{"compound": "CaY2F8", "space_group": "#12", "method": "HSE06 hybrid DFT", "lowest zone-center optical phonon frequency (negative if imaginary) [1/cm]": 71.83}
{"compound": "Ba2Sr2InGa3Al4", "space_group": "#107", "system": "+1.5% shear strain between [110] and [001]", "method": "r2SCAN meta-GGA", "mean nearest-neighbor separation [Å]": 2.939, "shortest In nearest-neighbour distance [Å]": 2.866, "longest In bond length in the first coordination shell [Å]": 2.881}
{"compound": "Hf3C2P", "space_group": "P-3m1", "method": "DFT-LDA", "formation energy [eV per atom]": -1.14}
{"compound": "Zr3Cd3Cu2", "space_group": "P-62m", "method": "HSE06 hybrid DFT", "computed VBM–CBM gap [eV]": 0.00}
{"compound": "TaZn2Al", "space_group": "#123", "method": "DFT-LDA", "N(E) within ~0.2 eV of EF [states/eV per atom]": 0.234}
{"compound": "InGaI6", "space_group": "C2", "method": "r²SCAN+D3(BJ)", "volume [A^3/atom]": 38.0}
{"compound": "MoGeSi", "space_group": "#22", "system": "on the lattice of TiGeSi", "method": "TM", "N(E) within ~0.2 eV of EF [states/eV per atom]": 0.172}
{"compound": "Cd2RuZn3", "space_group": "R-3m", "method": "WC", "N(E) within ~0.4 eV of EF [states/eV per atom]": 0.397}
{"compound": "L11 CuNi", "method": "MACE-MPA-0 (machine-learned potential)", "volume [A^3/atom]": 11.4}
{"compound": "L12 TiPt3", "space_group": "#221", "method": "MEAM (force field)", "lowest zone-center optical phonon frequency (negative if imaginary) [1/cm]": 126.0}
{"compound": "BeCu2GeSe4", "space_group": "#82", "method": "GW (G0W0@r²SCAN)", "computed VBM–CBM gap [eV]": 1.15}
{"compound": "LaIrH6", "space_group": "#166", "system": "+1.2% biaxial strain in the (11-20) plane", "method": "vdW-DF3-opt1", "elastic strain energy [meV atom⁻¹]": 1.224, "average in-plane normal stress (+ tensile, − compressive) [GPa]": 1.825}
{"compound": "AuNCO", "space_group": "#63", "method": "HSE06+D3(BJ)", "computed minimum direct band gap [eV]": 2.266}
{"compound": "WV", "space_group": "#227", "method": "r²SCAN+SOC", "remark": "doubtful", "average vF [10⁵ m/s]": 4.899}
{"compound": "Ba2Mg2SeS3", "space_group": "#25", "system": "-1% uniaxial strain along [001]", "method": "PET-OMat-S+D3(BJ) (machine-learned potential)", "elastic strain energy [meV atom⁻¹]": 0.656, "uniaxial tensile stress (negative in compression) [GPa]": -0.824}
{"compound": "In4AsP3", "space_group": "Pm-3m", "method": "r2SCAN meta-GGA", "volume [A^3/atom]": 21.3}